{"formula": "CuCd2GaSe4", "sg": "I-42m", "xc": "DFT-HSE06", "calculated lowest direct bandgap [eV]": 1.32, "calculated fundamental gap including spin–orbit effects [eV]": 1.24, "ρ_calc [g/cm^3]": 5.49, "signed distance to the hull of all other phases (positive above) [meV per atom]": 19}
{"formula": "Hg₂₄Zn₇RhSe₃₂", "sg": "I-42m", "xc": "r²SCAN+rVV10", "net magnetization [μ_B/atom]": 0.00}
{"formula": "BaSrZrSnO₆", "sg": "F-43m", "xc": "r²SCAN+rVV10", "calculated band gap Eg [eV]": 5.14}
{"formula": "LaAg(CO₃)₂", "sg": "C2/c", "xc": "DFT-HSE06", "mean atomic volume [A^3/atom]": 14.2}
{"formula": "tungsten pentoxide", "sg": "Cmmm", "xc": "DFT-r2SCAN", "mean atomic volume [A^3/atom]": 13.2}
{"formula": "CeRu₂B₂", "sg": "Fddd", "xc": "DFT-r2SCAN", "ρ_calc [g/cm^3]": 8.23, "signed distance to the hull of all other phases (positive above) [meV per atom]": -27, "cohesive energy per atom [eV per atom]": 6.39, "DOS at EF [per eV per atom]": 0.83}
{"formula": "D03 TaW₃", "xc": "the RPA on formation and cohesion (on r²SCAN's orbitals)", "RPA formation energy [eV per atom]": -0.08, "cohesive energy in the random-phase approximation [eV per atom]": 8.42}
{"formula": "Ti₅O₈", "sg": "P1", "xc": "a learned potential, on slabs that it relaxed and DFT didn't", "Wulff-averaged surface energy from slabs optimized by a machine learning interatomic potential without DFT relaxation [J m-2]": 1.54, "percentage area of the dominant form in the equilibrium habit, from slabs optimised with a machine-learned interatomic potential and not DFT [%]": 18, "flatness of the Wulff construction from slabs optimized with a machine-learned interatomic potential and not with DFT": 1.005, "equilibrium crystal shape (ECS) elongation from MLFF-relaxed slabs without DFT relaxation": 1.06, "equilibrium morphology sphericity (slabs optimised by ML potential, not by DFT)": 0.93}